Computed values

Crystal	Symmetry	System	Method	Remark	Result
InAlCl6	-	Se substituting for Cl in a sheet, 1 in 24	TM	doubtful	E_vac − E_CBM 6.19 eV
CdHg₅Te₆	No. 157	-	HSEsol	-	atomic volume 33.9 Å^3/atom
Ba₄NZn₄	No. 139	neutral zinc self-interstitial (Znᵢ), 36-atom supercell, referenced to the pure elements	HSE06 hybrid DFT	doubtful: it includes the strain energy of another functional's geometry	formation energy 0.69 eV
Fe₄PtRh	No. 216	-	PBEsol+DMFT	-	largest long-lived d-shell local moment in the paramagnetic state 2.047 μ_B; maximum equal-time d-shell moment 2.501 μ_B
Ca₂Ir₃P₄Rh	No. 21	substitutional sulfur on the phosphorus site (S_{P}) (site 1 of 3), sublattice concentration 1/12	HSE06 hybrid DFT	-	energy of substitution 0.82 eV
GaMg₅Sn	No. 123	substitutional mercury on the gallium site (Hg_{Ga}), sublattice concentration 1/8	optB88-vdW	doubtful	D(E) averaged from about 0.4 eV below to about 0.4 eV above EF 0.285 states/eV per atom
VW	No. 227	neutral interstitial carbon atom (Cᵢ), supercell of 32 atoms, under vanadium-rich conditions	DFT (PBEsol)	-	formation energy 0.39 eV
CrNiP₂Sr	No. 119	-	MACE-MPA-0 (machine-learned potential)	-	polycrystalline shear modulus in the Voigt-Reuss-Hill approximation 28.19 GPa; VRH Young's modulus 72.45 GPa; single-crystal elastic constant C11 136.7 GPa; single-crystal elastic constant C12 27.63 GPa; single-crystal elastic constant C13 42.00 GPa; single-crystal elastic constant C33 53.69 GPa
Co₂Cu₅ (112̄0) surface	No. 166	d_slab = 5.0 Å	DFT (PBEsol)	doubtful	spin polarization around the Fermi energy -41.68 %
Mo₃Ni₂W₃	No. 99	neutral missing nickel atom (v_{Ni}) (next to 8 Mo and 4 W), simulation box of 32 atoms	r2SCAN meta-GGA	-	avg. 1NN radial relaxation around the defect (+ outward, − inward) -0.014 Å; largest atomic shift in the host crystal 0.039 Å
SnGeSe2S2	P1	-	HSE06+D3(BJ)	doubtful: it includes the strain energy of another functional's geometry	mixing energy relative to GeSeS and SnSeS in the Pc structure 0.589 meV per atom
CsKS	No. 62	-	SCAN	doubtful	harmonic average of the effective mass of holes over crystal directions 1.883 mₑ